Compound, Space group, measured, Functional, Result
monoclinic Pb2BiSn2PTe4 (31-2) surface, No. 8, -, r²SCAN, surface energy 0.23 J/m2
monoclinic Ba8In8O19, No. 8, -, r²SCAN, shear modulus 42 GPa; Young's modulus 109 GPa
monoclinic As2O5, No. 14, As2O5 (amorphous): density = 4.32 g/cm³ (298 K), HSE, computed least direct gap 3.31 eV; density 4.76 g/cm³; energy above competing phases 64 meV/atom
GaAl6Sb7, P63, -, "MPB, on r²SCAN with the gap of HSE06", least pitch of two waveguides at 1310 nm 923 nm